At the r2SCAN+rVV10 level, monoclinic SnGeTe2 [P21/m] shows a net moment of 0.00 μB/atom.

Experiment gives Sc2Te3 (phase not stated) a density of 5.29 g/cm³. At the optB86b-vdW level, monoclinic Sc2Te3 [C2/m] shows a density of 5.36 g/cm³, an energy above competing phases of 14 meV/atom and a states at Fermi level of 0.05 per eV per atom.

According to r2SCAN, trigonal Li7Si2 [P-3m1] has a calculated band gap of 0.00 eV.

At the r2SCAN+rVV10 level, monoclinic CuMgInTe3 [Cm] shows a net moment of 0.00 μB/atom.

At the HSE06, with r2SCAN's spin-orbit correction level, monoclinic LaV3O9 [P21/m] shows a calculated band gap in the photodiode of 4.20 eV.

At the TASK level, rhombohedral GaAlN2 [R3m] shows a calculated excess of the least direct gap over the band gap in TASK of 0.00 eV.

According to r2SCAN, the (01-12) surface of Zr3Ni2CuSn3 [P3m1] (no spin) has a surface energy of 1.78 J/m2.

At the HSE06 level, tetragonal MgAl2SiAs4 [I-42m] (temperature: 300) shows a lattice thermal conductivity in its best direction at 300 K by the Boltzmann equation in HSE06 of 36.10 W/(m K), a mean lattice thermal conductivity with one isotope of each element at 300 K by the Boltzmann equation in HSE06 of 35.80 W/(m K), a share of the heat-carrying phonons' scattering that is by four-phonon collisions at 300 K by the Boltzmann equation in HSE06 of 10.7 %, a free path beyond which half of the heat is carried at 300 K by the Boltzmann equation in HSE06 of 343.8 nm, a lattice thermal conductivity along a at 300 K by the Boltzmann equation in HSE06 of 35.24 W/(m K) and a lattice thermal conductivity along b at 300 K by the Boltzmann equation in HSE06 of 35.24 W/(m K).

At the r2SCAN level, hexagonal Li3In7 [P63mc] shows a volume of 23.1 Å³/atom.

According to HSE06, monoclinic Pt2TiO6 [C2/m] (temperature: 300) has a lattice thermal conductivity along c at 300 K by the Boltzmann equation in HSE06 of 5.95 W/(m K).

At the the bands' velocities (r2SCAN, with PBEsol's spin-orbit correction) level, orthorhombic Lu3SiSe2 [Immm] (spin-orbit: if heavy) shows a plasma energy in r2SCAN, with any correction for spin-orbit coupling of 4.27 eV.

At the r2SCAN+rVV10 level, orthorhombic NdAsSe [Imm2] shows a shear modulus of 49 GPa and a Young's modulus of 121 GPa.